{"compound": "AgAlCl4", "space_group": "I-4", "method": "r²SCAN+rVV10", "in-plane (ab) hole effective mass [m₀]": 4.5, "hole effective mass along the c axis [m₀]": 14}